| formula | system | theory | remark | core-level Co 2p3/2 binding-energy shift (relative to the substrate's own line) [eV] | initial-state part of the Co 2p3/2 shift (relative to the substrate's own line) [eV] | final-state (screening) part of the Co 2p3/2 shift (relative to the substrate's own line) [eV] |
|---|---|---|---|---|---|---|
| bare Co(0001) | surface Co atom (bonded to 9 Co, and to C of the adsorbate; 0.1 Å above the adsorbate-free surface's top heavy atom; one of 5 alike) beside the adsorbed product of the step ZnEt* → Zn* + Et* (earlier: ZnEt2 dissociates at its bond to Et), coverage 1.19 per nm² | r2SCAN ΔSCF on r2SCAN+rVV10 geometries | its lab check passed, but had no case like this; the product may have lower forms; about the mean of a spin-split line | -0.07 | -0.07 | 0.00 |